DFT results

With RPBE, we obtain for monoclinic LaO₄P an optical dielectric constant of 3.49.